Simulation summary

Mg3Y2Si2 in C2/m / DFT-r2SCAN / ΔE_f -0.50 eV per atom
CdAs2 in Pna2_1 / DFT-HSE06 / ρ_calc 5.272 g/cc / mean distance to the closest neighbouring atom 2.483 Å / lattice constant a 10.38 Å / lattice parameter b 5.704 Å / c-axis lattice parameter 5.579 Å / average of the 4 shortest interatomic distances from the Cd site 2.678 Å; vs measured: CdAs2 (I4122): density 5.8 g/cm³ (directly measured)